Computed values

LAK on r2SCAN geometries predicts that a Zn atom (neighbours O at 1.91, 1.94, 1.97 and 2.47 Å; nearest metal Ga at 2.80 Å; 2.73 Å from the defect) at an O vacancy (charge +2; the missing O was bonded to 2 Ga and 1 Zn; nearest metals Ga at 2.0 Å, Ga at 2.4 Å, Zn at 2.7 Å, Ga at 3.5 Å and Ga at 3.7 Å) in amorphous Ga-Zn oxide (Ga:Zn = 1:1) (remark: such values missed their lab check; a learned potential made the glass) has a quadrupole coupling C_Q of ⁶⁷Zn of 39.3 MHz and a field-gradient asymmetry η of 0.45.

r2SCAN predicts that a Zn atom (with a share of the trapped electrons; neighbours O at 1.90, 1.93, 1.96 and 2.20 Å; nearest metal Zn at 2.92 Å; 2.23 Å from the defect) at an O vacancy (charge 0; the missing O was bonded to 2 In and 2 Zn; nearest metals Zn at 2.1 Å, Zn at 2.2 Å, In at 2.3 Å, In at 2.6 Å and Zn at 3.3 Å) in amorphous In-Zn-O with In:Zn = 1:2 (remark: such values missed their lab check; a learned potential made the glass) has a quadrupole coupling C_Q of ⁶⁷Zn of 32.6 MHz and a field-gradient asymmetry η of 0.25.

LAK on r2SCAN geometries predicts that a Zn atom (bonded to 5 O; to 4 O without the defect; 2.49 Å from the defect) at interstitial H (charge +1; as a hydroxyl; nearest metals Zn at 2.5 Å, Zn at 2.5 Å, Ga at 2.7 Å, Zn at 2.9 Å and Zn at 3.3 Å) in amorphous Ga-Zn-O with Ga:Zn = 1:5 (remark: such values missed their lab check; a learned potential made the glass) has a quadrupole coupling C_Q of ⁶⁷Zn of -18.1 MHz.

r2SCAN gives a Zn atom (bonded to 4 O; 2.15 Å from the defect) at an O vacancy with one H 3.1 Å away (charge -1; as H on metal; the missing O was bonded to 1 Ga and 2 Zn; the metals nearest to the vacant site are Zn at 1.6 Å, Ga at 1.6 Å, Zn at 2.2 Å, Zn at 2.6 Å and In at 3.3 Å) in amorphous oxide with a metal composition of In:Ga:Zn = 2:1:1 (remark: such values missed their lab check; a learned potential made the glass; the structure isn't a minimum in HSE06; it may ionize in a larger cell; metals trap two of the electrons, and in HSE06 such forms are almost never as stable as charge +1) a quadrupole coupling C_Q of ⁶⁷Zn of -27.5 MHz and a field-gradient asymmetry η of 0.46.

HSE06 on r2SCAN geometries predicts that a Zn atom (bonded to 5 O; 3.48 Å from the defect) at an O vacancy (charge +2; the missing O was bonded to 2 In and 2 Zn; nearest metals Zn at 2.1 Å, In at 2.2 Å, In at 2.3 Å, Zn at 2.4 Å and Zn at 3.2 Å) in amorphous In-Ga-Zn oxide (In:Ga:Zn = 5:1:6) (remark: such values missed their lab check; a learned potential made the glass) has a quadrupole coupling C_Q of ⁶⁷Zn of 11.2 MHz.

LAK on r2SCAN geometries predicts that a Zn atom (with a share of the trapped electrons; neighbours O at 1.96, 2.03 and 2.24 Å; nearest metal Zn at 2.52 Å; 1.94 Å from the defect) at an O vacancy holding one H (charge -1; as H on metal; the missing O was bonded to 1 In and 3 Zn; nearest metals Zn at 1.7 Å, Zn at 1.9 Å, In at 2.1 Å, Zn at 2.6 Å and Zn at 2.9 Å) in amorphous In-Zn oxide (In:Zn = 1:5) (remark: such values missed their lab check; a learned potential made the glass; it may ionize in a larger cell; metals trap two of the electrons, and in HSE06 such forms are almost never as stable as charge +1) has a quadrupole coupling C_Q of ⁶⁷Zn of 19.2 MHz and a field-gradient asymmetry η of 0.63.

r2SCAN predicts that a Zn atom (bonded to 4 O at 1.88 to 2.11 Å) in amorphous oxide with a metal composition of In:Ga:Zn = 2:1:3 (no defects, quench #4) (remark: such values missed their lab check; a learned potential made the glass) has a quadrupole coupling C_Q of ⁶⁷Zn of -27.9 MHz and a field-gradient asymmetry η of 0.59.

r2SCAN gives a Zn atom (bonded to 3 O; 2.45 Å from the defect) at interstitial H (charge -1; as a hydroxyl; nearest metals Zn at 2.5 Å, In at 2.5 Å, Zn at 2.5 Å, In at 2.6 Å and Zn at 2.6 Å) in amorphous InGaZnO4 quenched at 3 K/ps (remark: such values missed their lab check; a learned potential made the glass; it may ionize in a larger cell; metals trap two of the electrons, and in HSE06 such forms are almost never as stable as charge +1; includes a lasting rearrangement of the glass) a quadrupole coupling C_Q of ⁶⁷Zn of 20.5 MHz and a field-gradient asymmetry η of 0.87.

r2SCAN gives a Zn atom (bonded to 4 O; 3.19 Å from the defect) at an O vacancy (charge +2; the missing O was bonded to 2 In, 1 Ga and 1 Zn; nearest metals In at 2.0 Å, Ga at 2.1 Å, In at 2.6 Å, Zn at 2.8 Å and Zn at 3.2 Å) in amorphous In-Ga-Zn oxide (In:Ga:Zn = 3:1:2) (remark: such values missed their lab check; a learned potential made the glass; includes a lasting rearrangement of the glass) a quadrupole coupling C_Q of ⁶⁷Zn of -11.5 MHz and a field-gradient asymmetry η of 0.73.

HSE06 on r2SCAN geometries gives a Zn atom (bonded to 4 O; 3.54 Å from the defect) at interstitial H (charge -1; as a hydroxyl; nearest metals In at 2.6 Å, In at 2.6 Å, Ga at 2.7 Å, Ga at 2.8 Å and Ga at 3.0 Å) in amorphous oxide with a metal composition of In:Ga:Zn = 1:2:1 (remark: such values missed their lab check; a learned potential made the glass; metals trap two of the electrons, and in HSE06 such forms are almost never as stable as charge +1; includes a lasting rearrangement of the glass) a quadrupole coupling C_Q of ⁶⁷Zn of 11.0 MHz.

HSE06 on r2SCAN geometries gives a Zn atom (bonded to 4 O; 3.78 Å from the defect) at an O vacancy (charge +2; the missing O was bonded to 2 In and 1 Ga; nearest metals Ga at 2.3 Å, In at 2.5 Å, In at 2.6 Å, Zn at 2.9 Å and In at 3.1 Å) in amorphous oxide with a metal composition of In:Ga:Zn = 3:2:1 (remark: such values missed their lab check; a learned potential made the glass; the sign means little, as η is near 1) a quadrupole coupling C_Q of ⁶⁷Zn of -21.1 MHz.

LAK on r2SCAN geometries predicts that a Zn atom (bonded to 5 O; 2.44 Å from the defect) at interstitial H (charge +1; as a hydroxyl; nearest metals Zn at 2.4 Å, Zn at 2.5 Å, Zn at 2.5 Å, In at 2.8 Å and Zn at 2.9 Å) in amorphous In-Zn-O with In:Zn = 2:1 (remark: such values missed their lab check; a learned potential made the glass) has a quadrupole coupling C_Q of ⁶⁷Zn of 19.3 MHz.

HSE06 on r2SCAN geometries gives a Zn atom (bonded to 4 O at 1.94 to 2.00 Å) in amorphous Ga-Zn-O with Ga:Zn = 2:1 (no defects, quench #6) (remark: such values missed their lab check; a learned potential made the glass) a quadrupole coupling C_Q of ⁶⁷Zn of 20.1 MHz.

HSE06 on r2SCAN geometries gives a Zn atom (bonded to 4 O; to 5 O without the defect; 3.90 Å from the defect) at an O vacancy (charge +2; the missing O was bonded to 2 In and 1 Zn; nearest metals In at 2.4 Å, In at 2.4 Å, Zn at 2.7 Å, Zn at 3.0 Å and Zn at 3.4 Å) in amorphous In-Zn oxide (In:Zn = 1:3) (remark: such values missed their lab check; a learned potential made the glass) a quadrupole coupling C_Q of ⁶⁷Zn of -15.0 MHz.

r2SCAN predicts that a Zn atom (bonded to 4 O; 3.23 Å from the defect) at an O vacancy holding one H (charge -1; as H on metal; the missing O was bonded to 2 Ga and 1 Zn; nearest metals Ga at 1.5 Å, Ga at 1.5 Å, Zn at 2.1 Å, Zn at 3.5 Å and Zn at 3.6 Å) in amorphous oxide with a metal composition of In:Ga:Zn = 1:4:1 (remark: such values missed their lab check; a learned potential made the glass; metals trap two of the electrons, and in HSE06 such forms are almost never as stable as charge +1) has a quadrupole coupling C_Q of ⁶⁷Zn of 15.8 MHz and a field-gradient asymmetry η of 0.54.

HSE06 on r2SCAN geometries predicts that a Zn atom (bonded to 4 O at 1.86 to 2.02 Å) in amorphous In-Zn-O with In:Zn = 1:1 (no defects, quench #7) (remark: such values missed their lab check; a learned potential made the glass) has a quadrupole coupling C_Q of ⁶⁷Zn of 26.1 MHz.